According to WC, the ScInAl (11-20) surface (P-6m2, no. 187) (9.3 Å film) (remark: doubtful: it includes the strain energy of another functional's geometry) has a surface energy of 1.0 J/m².

At the PET-OMat-S (machine-learned potential) level, In8Al2AsPSb8 (C222, no. 21) shows a bulk modulus of 42 GPa.